## Rb₃Te₂Se (P3)
vdW-DF2 results
remark: doubtful: the cell and its end members may not have kept one structure
excess enthalpy over a mechanical mixture of P6̄2m RbSe and P6̄2m RbTe: 5.295 meV atom⁻¹